Within transition-state theory on r2SCAN+rVV10, one He atom in densified glassy SiO$_{2}$ (bottleneck of one cell, ring = 10 Si + 10 O, d(bottleneck center–nearest atom) = 1.9 Å in the unperturbed host, guest–host d$_{min}$ = 2.16 Å for He···O) (remark: not checked against measurements; the glass is a bond-switching model; uncertain by an order of magnitude or more; a real film may be far more permeable) is found to have a log10 of that cell's dilute-gas permeability in mol/(m s Pa) at 25 °C of -22.0, a log10 of that cell's dilute-gas permeability in mol/(m s Pa) at 200 °C of -18.8, a log10 of that cell's dilute-gas permeability in mol/(m s Pa) at 400 °C of -17.1 and a log10 of that cell's dilute-gas permeability in mol/(m s Pa) at 900 °C of -15.4.